[r2SCAN] Ca2MgSn9 (P4/mmm): formation energy from the elements = -0.2 eV per atom
[r2SCAN+U] F₂Mn₃O₄ (P1̄): average atomic basin volume of manganese from Bader analysis = 7.4 Å³, average atomic basin volume of oxygen from Bader analysis = 11.8 Å³, average atomic basin volume of fluorine from Bader analysis = 11.4 Å³
[r2SCAN] Ca₅Pd₄Rh (P4/mmm): stiffness coefficient c11 = 96.4 GPa, stiffness coefficient c12 = 47.4 GPa, stiffness coefficient c13 = 54.6 GPa, stiffness coefficient c33 = 76.8 GPa, stiffness coefficient c44 = 28.2 GPa, stiffness coefficient c66 = 31.5 GPa
[r2SCAN] Sr3CaZn4 (P4/mmm): unscreened Drude ħω_p = 4.88 eV, smallest principal Drude plasma energy ħω_p = 4.49 eV, lowest volume plasmon energy E_p = 9.45 eV, plasmonic figure of merit −ε′/ε″ at 633 nm = 0.56, absorptance averaged over the solar spectrum in the opaque limit = 31 %, daylight transmittance of a 10 nm film = 39 %
[r2SCAN] BaP₃ (C2/m): shear elastic modulus = 26.1 GPa, modulus of elasticity in tension = 65.9 GPa, Poisson coefficient = 0.26, ρ = 3.88 g/cm^3, B = 44.9 GPa, universal anisotropy index A^U = 0.56
[r2SCAN+rVV10] C₁₀H₇FN₂O₂ (P2₁): average atomic basin volume of carbon from Bader analysis = 9.0 Å³, average atomic basin volume of hydrogen from Bader analysis = 5.1 Å³, average atomic basin volume of oxygen from Bader analysis = 19.1 Å³, average atomic basin volume of nitrogen from Bader analysis = 13.9 Å³, average atomic basin volume of fluorine from Bader analysis = 16.9 Å³
[r2SCAN] Ce2Cr2Si2C (C2/m): cerium 5d occupation number per atom = 2.3, cerium 4f occupation number per atom = 1.1, centre of gravity of the occupied Ce 4f states with respect to the Fermi energy = -0.46 eV, chromium 3d occupation number per atom = 4.9, centre of gravity of the occupied Cr 3d states with respect to the Fermi energy = -2.17 eV, silicon 3p occupation number per atom = 2.9
[r2SCAN] C₂FY₂ (C2/c): yttrium 4d occupation number per atom = 1.7, centre of gravity of the occupied Y 4d states with respect to the Fermi energy = -3.25 eV, carbon 2p occupation number per atom = 3.0, centre of gravity of the occupied C 2p states with respect to the Fermi energy = -4.10 eV, fluorine 2p occupation number per atom = 5.6, centre of gravity of the occupied F 2p states with respect to the Fermi energy = -8.29 eV